Calculated properties

- free-standing ZrO<sub>2</sub> slab (parent phase: tetragonal P42/nmc, orientation: (101), cation layers: 6), indexed on a 3.6 × 3.6 × 5.2 Å cell, with 2 H2O taken up on each face, doped with 1 Ge for Zr per 45 Å² cell, dopants in the outermost cation layer: PBEsol on r2SCAN+rVV10 geometries (remark: not checked against measurements; sensitive to the arrangement of H) doping-induced shift of the dopant-side vacuum level relative to the far-side vacuum level 0.32 eV
- pristine α-Al<sub>2</sub>O<sub>3</sub>(0001), ordered monolayer of the carboxylic acid C8H8O2 (R-COOH → RCOO* + H*, R = benzyl, H* on a surface anion), 3.41 molecules/nm², 2 per cell: rev-vdW-DF2 (remark: this kind of calculation missed its lab check) film thickness from the topmost atom of the uncoated substrate to the topmost atom of the monolayer, ignoring hydrogen 5.8 angstrom
- Al2O3 on GaN(0001), Ga vacancy (charge 0; spin moment 3 μB; 6.1 Å into the GaN from the interface at the Ga face (0001) of GaN; nearest its centre are N at 2.0 Å, N at 2.2 Å and N at 2.2 Å) in a stack: PBEsol on HSE06 geometries (remark: atoms' shifts narrowly missed their lab check; one small model of the interface; the glass has partly ordered) initial-state contribution to the defect-induced N 1s binding-energy shift of an atom 3.2 Å from the defect's center 0.09 eV
- AlSb (F-43m) at 6.25% Se occupancy of the Sb site (1.1×10²¹ Se atoms per cm³), neutral dopants in a periodic supercell, lattice constants fixed at the undoped r2SCAN+rVV10 values, without SOC: r²SCAN (remark: not checked against measurements; the mass is rough, as the band is strongly mixed) carrier group velocity at the Fermi surface divided by that of the pristine host band, corrected for the array's zone folding 0.92
- GaSb (F-43m), in uniaxial strain normal to (100), lateral lattice held: RPBE (remark: not checked against measurements) ideal strength under uniaxial strain (first maximum of the true stress) 10.3 GPa, engineering strain at the peak of the tensile stress–strain curve 33 %
- extra O atom at an interstitial site near the amorphous HfO<sub>2</sub>/amorphous InGa<sub>3</sub>Zn<sub>2</sub>O<sub>8</sub> interface, site 1.0 Å deep on the a-InGa<sub>3</sub>Zn<sub>2</sub>O<sub>8</sub> side of interface 2, coordination 1 Hf + 1 In + 2 O for q = +2, 2 Hf + 1 In for q = -2: r²SCAN (remark: one site in one model; the defect moves or rebonds away from this site; not converged with the cell's size; the same calculation in HSE06 missed its lab check) U_eff = E(q+1) + E(q−1) − 2E(q) at q = -1 -0.92 eV
- Y<sub>3</sub>Al<sub>5</sub>O<sub>12</sub> garnet, vanadium-on-yttrium substitution, optimal growth conditions for doping, V at -2.13 eV and Y at -5.54 eV on a chemical-potential scale where the pure elements are 0: r2SCAN with HSE06 band edges (remark: not checked against measurements) ΔE<sub>f</sub>(q = +2) with the Fermi energy at the VBM -2.30 eV, ΔE<sub>f</sub>(q = +1) with the Fermi energy at the VBM -1.10 eV, ΔE<sub>f</sub>(q = 0) with the Fermi energy at the VBM 1.09 eV, ΔE<sub>f</sub>(q = -1) with the Fermi energy at the VBM 5.66 eV, midgap formation energy 1.09 eV
- amorphous phase of In-Ga-Zn-O with 1:2:1 cation stoichiometry, O atom (bonded to 1 In and 2 Ga; to 2 In and 2 Ga without the defect; 3.60 Å from the defect) at interstitial H (charge +1; as a hydroxyl; nearest metals Ga at 2.4 Å, Ga at 2.5 Å, Zn at 2.9 Å, In at 3.1 Å and Ga at 3.2 Å): r²SCAN (remark: not checked against measurements; a learned potential made the glass; without the cell's charged background, about 0.2 eV higher per unit of positive charge; with the core hole its sign may differ) initial-state O 1s core-level shift (CLS) from the mean O binding energy in the defect-free film 0.11 eV, change in the atom's initial-state O 1s binding energy on introducing the defect 0.09 eV
- OH-terminated bixbyite Y<sub>2</sub>O<sub>3</sub>(111) with a bridging OH density of 3.1 nm⁻², surface Y atom (bonded to 5 O, and to O of the adsorbate; 1.2 Å below the adsorbate-free surface's top heavy atom) beside the adsorbed product of the step OH* + CF3COOH → O2CCF3* + H2O, adsorbed at an areal density of 0.52/nm²: r2SCAN on r2SCAN+rVV10 geometries (remark: the product may have lower forms) Y Bader charge (ground state) 2.22 e, q<sub>Bader</sub>(Y) with the core hole (hole charge included) 2.53 e
- amorphous Si4O5N2, reaction Si-N + H2 → Si-H + H-N of one molecule with one Si-N bond, at one 1.84 Å bond picked for a low transition state and for a low product, with the attacked Si bonded to 3 O and 1 N, and the leaving N to 3 Si at angles of 110° and 142° to the bond, in the product: r2SCAN+rVV10 (remark: a learned potential made the glass) Si(attacked)–N(leaving) distance 3.63 angstrom, Si(attacked)–H(attacking, from the molecule) distance 1.45 angstrom, r(attacking H···transferred H) 1.81 angstrom, N···H distance (leaving atom to transferred atom) 1.01 angstrom
- cubic ZnS, phosphorus-on-sulfur substitution (PS), spin-polarized, total moment 1 μB at charge state +2 and 0 μB at charge state +1: HISS (remark: one charge is never the lowest (negative U); such values missed their lab check) vertical emission energy for radiative electron capture at charge state +2 2.77 eV, vertical excitation energy from the VBM to the defect level, initial charge state +2 1.16 eV
- Cu (Fm-3m), substitutional Rh-F pair (both on Cu sites), 108-atom host supercell: r²SCAN Rh–F distance in the lowest-energy configuration found 4.02 angstrom
- amorphous In-Zn oxide (In:Zn = 1:2), O atom (bonded to 2 In and 2 Zn; 3.80 Å from the defect) at interstitial H (charge +1; as a hydroxyl; nearest metals Zn at 2.5 Å, In at 2.6 Å, Zn at 2.6 Å, Zn at 2.6 Å and In at 3.0 Å): r²SCAN (remark: such values missed their lab check; a learned potential made the glass; includes a lasting rearrangement of the glass) C_Q (e²qQ/h) of ¹⁷O -2.18 MHz, η<sub>Q</sub> 0.45
- c-BAs, calcium-on-boron substitution (CaB): r2SCAN with HSE06 band edges (remark: this method missed its lab check) most positive thermodynamically stable charge state 1 e, lowest stable charge state q -1 e
- Ta<sub>2</sub>AlC (P6<sub>3</sub>/mmc), V_Al–Cl complex, Cl at a site neighboring 3 Ta: r²SCAN closest Cl-Ta contact 2.43 angstrom, off-centre distance of chlorine from the closest ideal aluminum site (vacated) 0.61 angstrom
- indium gallium oxide (amorphous, 1 In per 1 Ga), Ga atom (bonded to 5 O; 3.22 Å from the defect) at an O vacancy (charge +2; the missing O was bonded to 2 In and 1 Ga; nearest metals In at 2.1 Å, In at 2.7 Å, Ga at 3.0 Å, Ga at 3.0 Å and Ga at 3.2 Å): LAK on r2SCAN geometries (remark: such values missed their lab check; a learned potential made the glass; includes a lasting rearrangement of the glass) ⁷¹Ga quadrupole coupling constant (C_Q) -13.1 MHz